Calculated properties

Sm3Zn11 [Immm, No. 71] / r2SCAN / elastic constant (C11) 163 GPa / elastic constant (C12) 65.3 GPa / elastic constant (C13) 25.7 GPa / elastic constant (C22) 112 GPa / elastic constant (C23) 65.9 GPa / elastic constant (C33) 146 GPa
Zr4GeN2 [Cmcm, No. 63] / r2SCAN / elastic constant (C11) 292 GPa / elastic constant (C12) 126 GPa / elastic constant (C13) 127 GPa / elastic constant (C22) 272 GPa / elastic constant (C23) 137 GPa / elastic constant (C33) 299 GPa
LaNi2Ir3 [P6/mmm, No. 191] / r2SCAN / elastic constant (C11) 327 GPa / elastic constant (C12) 174 GPa / elastic constant (C13) 141 GPa / elastic constant (C33) 364 GPa / elastic constant (C44) 97.0 GPa
Ca2BiInO6 [P2_1/c, No. 14] / r2SCAN / elastic constant (C46) 0.3 GPa
Sc2ZrTe4 [C2/m, No. 12] / r2SCAN+rVV10 / elastic constant (C11) 125 GPa / elastic constant (C12) 41.2 GPa / elastic constant (C13) 21.0 GPa / elastic constant (C22) 89.1 GPa / elastic constant (C23) 28.8 GPa / elastic constant (C33) 104 GPa
Ce2RhIn8 [P4/mmm, No. 123] / r2SCAN / elastic constant (C11) 122 GPa / elastic constant (C12) 38.0 GPa / elastic constant (C13) 40.4 GPa / elastic constant (C33) 116 GPa / elastic constant (C44) 42.6 GPa / elastic constant (C66) 39.5 GPa
Ti2VO6 [Pnnm, No. 58] / r2SCAN+U / elastic constant (C11) 181 GPa / elastic constant (C12) 87.9 GPa / elastic constant (C13) 127 GPa / elastic constant (C22) 381 GPa / elastic constant (C23) 113 GPa / elastic constant (C33) 311 GPa
Cr3O8 [C2/m] / r2SCAN+U+rVV10 / elastic constant (C11) 55.9 GPa / elastic constant (C12) 42.5 GPa / elastic constant (C13) 21.1 GPa / elastic constant (C22) 207 GPa / elastic constant (C23) 8.7 GPa / elastic constant (C33) 28.8 GPa
Mg2Pd3Cu3 [Pmmm] / r2SCAN / elastic constant (C44) 84.6 GPa / elastic constant (C55) 83.7 GPa / elastic constant (C66) 73.5 GPa
LaIrIn [P-62m, No. 189] / r2SCAN / elastic constant (C11) 136 GPa / elastic constant (C12) 78.3 GPa / elastic constant (C13) 87.6 GPa / elastic constant (C33) 141 GPa / elastic constant (C44) 41.9 GPa
NaZr2TiF11 [C2/m, No. 12] / r2SCAN+U / elastic constant (C44) 24.3 GPa / elastic constant (C55) 53.8 GPa / elastic constant (C66) 10.6 GPa / elastic constant (C15) 29.4 GPa / elastic constant (C25) -20.1 GPa / elastic constant (C35) -48.0 GPa
Ag5In2O6 [P-31m] / r2SCAN / elastic constant (C11) 151 GPa / elastic constant (C12) 116 GPa / elastic constant (C13) 89.0 GPa / elastic constant (C33) 254 GPa / elastic constant (C44) 11.0 GPa / elastic constant (C15) -2.7 GPa
GaGe2Sb [I-42d, No. 122] / r2SCAN+rVV10 / elastic constant (C11) 97.8 GPa / elastic constant (C12) 42.2 GPa / elastic constant (C13) 40.5 GPa / elastic constant (C33) 99.1 GPa / elastic constant (C44) 50.0 GPa / elastic constant (C66) 50.7 GPa
NdTeCl [P4/nmm, No. 129] / r2SCAN+rVV10 / elastic constant (C11) 100 GPa / elastic constant (C12) 53.8 GPa / elastic constant (C13) 43.0 GPa / elastic constant (C33) 122 GPa / elastic constant (C44) 31.7 GPa / elastic constant (C66) 50.9 GPa
Bi3ScSe6 [P2_1/m, No. 11] / r2SCAN+rVV10 / elastic constant (C44) 6.8 GPa / elastic constant (C55) 10.8 GPa / elastic constant (C66) 10.2 GPa / elastic constant (C15) 2.0 GPa / elastic constant (C25) 3.8 GPa / elastic constant (C35) -0.2 GPa
rubidium tetrafluoroaurate [I4/mcm, No. 140] / r2SCAN / elastic constant (C11) 26.0 GPa / elastic constant (C12) 17.0 GPa / elastic constant (C13) 22.1 GPa / elastic constant (C33) 44.4 GPa / elastic constant (C44) 10.3 GPa / elastic constant (C66) 9.0 GPa
YMg2Pd [Cmcm] / r2SCAN / elastic constant (C44) 32.0 GPa / elastic constant (C55) 52.0 GPa / elastic constant (C66) 23.9 GPa
Y2Ni4RhGe3 [P-4m2, No. 115] / r2SCAN / elastic constant (C11) 184 GPa / elastic constant (C12) 100 GPa / elastic constant (C13) 135 GPa / elastic constant (C33) 188 GPa / elastic constant (C44) 49.8 GPa / elastic constant (C66) 43.4 GPa
CaFe2O4-type BaLa2O4 / r2SCAN / elastic constant (C11) 107 GPa / elastic constant (C12) 67.7 GPa / elastic constant (C13) 43.2 GPa / elastic constant (C22) 207 GPa / elastic constant (C23) 79.9 GPa / elastic constant (C33) 149 GPa
Rb3TlCl6 [P21/c] / r2SCAN+rVV10 / elastic constant (C46) -0.8 GPa
V6RuPd [Pm-3, No. 200] / r2SCAN / elastic constant (C11) 420 GPa / elastic constant (C12) 130 GPa / elastic constant (C44) 84.6 GPa
ordered PtTe0.5Se1.5 [C2/m, No. 12] / r2SCAN+rVV10 / elastic constant (C44) 29.3 GPa / elastic constant (C55) 32.4 GPa / elastic constant (C66) 25.2 GPa / elastic constant (C15) -22.2 GPa / elastic constant (C25) -15.2 GPa / elastic constant (C35) -31.0 GPa
La3PtIn [C2/m, No. 12] / r2SCAN / elastic constant (C46) 4.6 GPa
BaAu6Al [R-3m, No. 166] / r2SCAN / elastic constant (C11) 138 GPa / elastic constant (C12) 77.2 GPa / elastic constant (C13) 61.8 GPa / elastic constant (C33) 115 GPa / elastic constant (C44) 7.4 GPa / elastic constant (C14) -0.9 GPa
Y2PtCuAl4 [Amm2, No. 38] / r2SCAN / elastic constant (C44) 63.1 GPa / elastic constant (C55) 64.2 GPa / elastic constant (C66) 106 GPa
NiPtS4 [P2/m, No. 10] / r2SCAN+rVV10 / elastic constant (C11) 183 GPa / elastic constant (C12) 56.9 GPa / elastic constant (C13) 14.3 GPa / elastic constant (C22) 174 GPa / elastic constant (C23) 16.8 GPa / elastic constant (C33) 36.0 GPa
BiGaTi2S6 [P21/m] / r2SCAN / elastic constant (C44) 27.6 GPa / elastic constant (C55) 15.8 GPa / elastic constant (C66) 22.0 GPa / elastic constant (C15) 2.6 GPa / elastic constant (C25) -0.9 GPa / elastic constant (C35) -4.2 GPa
Ca8Ag2Ga [C2/m] / r2SCAN / elastic constant (C11) 40.5 GPa / elastic constant (C12) 16.5 GPa / elastic constant (C13) 17.8 GPa / elastic constant (C22) 44.9 GPa / elastic constant (C23) 19.6 GPa / elastic constant (C33) 43.5 GPa
MgCuAgZn [F-43m] / r2SCAN / elastic constant (C11) 107 GPa / elastic constant (C12) 87.7 GPa / elastic constant (C44) 59.2 GPa
MgNiCu [Imma, No. 74] / r2SCAN / elastic constant (C44) 68.8 GPa / elastic constant (C55) 65.3 GPa / elastic constant (C66) 44.8 GPa
Zn3Ga3Al2 [P-1, No. 2] / r2SCAN / elastic constant (C24) 11.1 GPa / elastic constant (C25) 1.9 GPa / elastic constant (C26) 6.6 GPa / elastic constant (C34) 3.3 GPa / elastic constant (C35) 12.2 GPa / elastic constant (C36) -6.9 GPa
C6H10Cl2N2O [P-1, No. 2] / r2SCAN+rVV10 / elastic constant (C44) 7.1 GPa / elastic constant (C55) 14.9 GPa / elastic constant (C66) 10.5 GPa / elastic constant (C14) 3.2 GPa / elastic constant (C15) -10.0 GPa / elastic constant (C16) -3.0 GPa